- rock-salt lead monoselenide, (111) in-plane biaxial strain of -1%: GFN1-xTB (tight binding) energy relative to the unstrained cell 1.364 meV/atom, mean in-plane stress, positive in tension -0.825 GPa
- ordered Hg0.25Zn0.75S [P-4m2], (001) biaxial strain, ε∥ = +2.4%, ε⊥ = 0: CHGNet 0.3.0 (machine-learned potential) energy relative to the unstrained cell 8.622 meV/atom, mean in-plane stress, positive in tension 2.549 GPa
- zinc-blende aluminium antimonide, ε_[110] = +0.8%, uniaxial: PBE energy relative to the unstrained cell 0.389 meV/atom, uniaxial stress, positive in tension 0.602 GPa
- sodium scandium chloride Na3ScCl6 [P21/c], (001) in-plane biaxial strain of -0.8%: PBE energy relative to the unstrained cell 0.427 meV/atom, mean in-plane stress, positive in tension -0.350 GPa